Simulation summary

| crystal | space group | system | theory | remark | result |
|---|---|---|---|---|---|
| LuRhAs | P-62m | - | r²SCAN | - | V/N 17 Å³/atom |
| triclinic Li3Co2O5 | P-1, #2 | - | r2SCAN+U | - | computed direct band gap 1.45 eV |
| rhombohedral Li2IrGa | R-3m, #166 | - | r²SCAN | - | computed energy gap 0.0 eV |
| tetragonal NaTlZn2F6 | P4/mmm, #123 | - | r2SCAN+rVV10 | - | formation energy per atom -2.5 eV/atom |
| LaFe3Ge | P4/nmm | - | r²SCAN | - | formation energy per atom -0.2 eV/atom |
| hexagonal tantalum(IV) sulfide | P63/mmc, #194 | - | PBE | - | net magnetic moment μ 0.0 μ_B/atom |
| orthorhombic Ti2Al | Cmmm, #65 | - | r²SCAN | - | V/N 17 Å³/atom |
| monoclinic Be2MnN2 | C2/c, #15 | - | PBE | - | K0 168 GPa |
| orthorhombic Ti2MnSi2 | Immm, #71 | - | r²SCAN | - | ρ_calc 4.74 g/cm3; energy relative to the most stable decomposition products 53 meV/atom; crystal binding energy relative to isolated atoms 5.05 eV/atom; total DOS at the Fermi energy 0.29 per eV per atom |
| BaMnAsP | Imm2 | transition: Néel | r2SCAN fit to orders | - | Curie-Weiss temperature from energy mapping -2645 K |
| hexagonal Li2NbSe2Br | P63/mmc, #194 | - | HSE06+D3 | - | net magnetic moment μ 0.0 μ_B/atom |
| trigonal CaMg3Mn2N4 | P3m1, #156 | - | r²SCAN | - | largest site-resolved magnetic moment 3.58 μB; net magnetization 0.00 T |
| cubic K3CeF6 | Fm-3m, #225 | - | r2SCAN+U | - | V/N 22 Å³/atom |
| tetragonal Sr2AuTaO6 | I4/m, #87 | - | r2SCANh | - | computed direct band gap 1.95 eV; ρ_calc 7.94 g/cm3; energy relative to the most stable decomposition products 124 meV/atom |
| Zn2V3F13 | R-3m | - | r2SCAN+U | the magnetic order is undecided | net magnetic moment μ 0.3 μ_B/atom |
| Cs2OsO4Cl2 | R3m | - | HSE06 | - | computed energy gap 2.5 eV |
| tetragonal GdNi2As2 | I4/mmm, #139 | - | r²SCAN | - | formation energy per atom -0.8 eV/atom |
| EuHI | P4/nmm | - | r2SCAN+rVV10 | - | net magnetic moment μ 2.3 μ_B/atom |
| trigonal SrLaZn2Sn2 | P-3m1, #164 | - | r²SCAN | - | ρ_calc 6.01 g/cm3; energy relative to the most stable decomposition products 13 meV/atom; crystal binding energy relative to isolated atoms 3.21 eV/atom; total DOS at the Fermi energy 0.40 per eV per atom |
| hexagonal Mg5N3Br | P-6m2, #187 | - | r²SCAN | - | ρ_calc 3.06 g/cm3; crystal binding energy relative to isolated atoms 3.63 eV/atom |
| orthorhombic AcTh2PS4 | Pna21, #33 | - | r2SCAN+rVV10 | - | weight loss as sulfur in the first decomposition step 1.9 % |
| rhombohedral Tl2HgSb2Te5 | R3m, #160 | start: r²SCAN | G0W0 from r2SCAN | - | smallest direct quasiparticle gap from G0W0 on top of r2SCAN 0.89 eV; energy difference between the lowest direct and fundamental quasiparticle gaps (G₀W₀, r²SCAN starting point) 0.03 eV |
| rhombohedral LuCd2TaO6 | R-3, #148 | - | r2SCANh | - | net magnetic moment μ 0.0 μ_B/atom |
| Ba3InS4Cl | I4/mcm | - | r²SCAN | - | formation energy per atom -2.1 eV/atom |
| monoclinic Tl4Nb2S11 | C2, #5 | - | r2SCAN+rVV10 | - | formation energy per atom -0.6 eV/atom |
| orthorhombic sodium pentafluorotellurate(IV) | Pnma, #62 | - | r²SCAN | - | ρ_calc 3.83 g/cm3; energy relative to the most stable decomposition products -46 meV/atom; crystal binding energy relative to isolated atoms 3.62 eV/atom |
| monoclinic Rb2NaTaS4 | C2, #5 | - | r2SCAN+rVV10 | - | net magnetic moment μ 0.0 μ_B/atom |
| monoclinic sodium antimony disulfide | Pc, #7 | - | rev-vdW-DF2 | - | net magnetic moment μ 0.0 μ_B/atom |
| TiPd | Cmcm | - | r²SCAN | - | ρ_calc 8.12 g/cm3; energy relative to the most stable decomposition products 30 meV/atom; crystal binding energy relative to isolated atoms 4.92 eV/atom; total DOS at the Fermi energy 0.95 per eV per atom |
| Cs3CuO3 | C2/m | - | r2SCAN+rVV10 | - | formation energy per atom -1.1 eV/atom |
| trigonal SrCoGe2O6 | P-31m, #162 | - | r2SCAN+U | - | V/N 13 Å³/atom |
| Rh5Be4Ge | Cmmm | - | r²SCAN | - | V/N 11 Å³/atom |